Calculated properties

* tetragonal PbSnY₆ [P4/mmm, No. 123]: PBE V/N 28.7 Å3/atom
* orthorhombic Nb₂O₅ [Pmmn, No. 59], -1% [001] uniaxial strain: PBEsol theoretical energy band gap 2.09 eV; vs experiment: Nb2O5 (phase not stated): band gap 3.4 eV (n-type)
* InGa3As4 [P3m1]: HSE06 theoretical energy band gap 0.50 eV; vs experiment: In0.25Ga0.75As (alloy, F-43m): band gap 1.18 eV (film, strained on GaAs, optical measurement)
* trigonal HfSSe [P3m1, No. 156], +1.5% strain along [11̄00], no Poisson relaxation: PBE+D3(BJ) frequency of the lowest Γ-point optical mode (negative values denote imaginary frequencies) 106.7 cm⁻¹